Simulation summary

GGA-PBEsol gives the potassium magnesium lead telluride K₂MgPbTe₄ (space group I4̄2m) a ΔHf of -0.65 eV atom⁻¹. RPA@r²SCAN gives CaAu₂In intermetallic (space group Fm3̄m) a ΔHf of -0.56 eV atom⁻¹. SOGGA11 predicts that BiIO₂Zn (space group I4mm) (remark: doubtful: it relaxed to a cell whose proportions differ from the given one's by over 8%) has a ΔHf of -0.80 eV atom⁻¹. MACE-MPA-0 (machine-learned potential) predicts that the lanthanum indium germanide La₃In₂Ge (space group P3̄m1) has a ΔHf of -0.58 eV atom⁻¹. HSE predicts that the scandium titanium ruthenium silicide Sc₂TiRu₃Si₃ (space group Amm2) has a ΔHf of -1.07 eV atom⁻¹. r²SCAN predicts that the barium silver gold arsenide Ba₂AgAuAs₂ (space group P6̄m2) has a ΔHf of -1.02 eV atom⁻¹. rev-vdW-DF2 predicts that Ta₄Pd₅Pt intermetallic (space group Cmmm) has a ΔHf of -0.41 eV atom⁻¹. MACE-MPA-0 (machine-learned potential) predicts that B₂Se₃ (space group Cmc2₁) has a ΔHf of -0.02 eV atom⁻¹. LAK predicts that As₂La₃O (space group Immm) (remark: doubtful: it includes the strain energy of another functional's geometry) has a ΔHf of -2.05 eV atom⁻¹. LDA predicts that TaRhPt₂ intermetallic (space group P4/mmm) has a ΔHf of -0.71 eV atom⁻¹. HSE gives V₈Pt intermetallic (space group I4/mmm) a ΔHf of -0.26 eV atom⁻¹. GGA-PBEsol predicts that Al₄AsBiSb₂ (space group R3m) has a ΔHf of -0.10 eV atom⁻¹. AM05 predicts that Pd₃MgIn₂ intermetallic (space group P3̄m1) has a ΔHf of -0.61 eV atom⁻¹. SG4 gives CN₂Nb₂Ta₂ (space group Imm2) a ΔHf of -0.96 eV atom⁻¹. r²SCAN predicts that AlAsOZn (space group Pca2₁) has a ΔHf of -1.14 eV atom⁻¹. GGA-PBEsol predicts that Ag2ZnGeS2Se2 (space group Fmm2) has a ΔHf of -0.31 eV atom⁻¹. vdW-DF3-opt1 gives Ge₃Nb₂Si₅W₂ (space group P4mm) a ΔHf of -0.28 eV atom⁻¹. MS0 gives Ag₂CdMgSc₂Te₆ (space group P1) a ΔHf of -0.71 eV atom⁻¹. r²SCAN gives ScMg3AlO6 (space group R3m) a ΔHf of -3.20 eV atom⁻¹. PET-MAD-S 1.6 (machine-learned potential) gives the magnesium hafnium carbide MgHf₂C (space group R3m) a ΔHf of -0.56 eV atom⁻¹. GGA-PBEsol gives Ti₄TaMo₃Al₂ intermetallic (space group P4mm) a ΔHf of -0.26 eV atom⁻¹. optB88-vdW predicts that Ta2WVC4 (space group Amm2) has a ΔHf of -0.22 eV atom⁻¹. LDA predicts that the magnesium lead sulfide MgPb₃S₄ (space group P3m1) has a ΔHf of -0.63 eV atom⁻¹. r²SCAN gives S₄SeSr₅ (space group C2/m) a ΔHf of -2.46 eV atom⁻¹.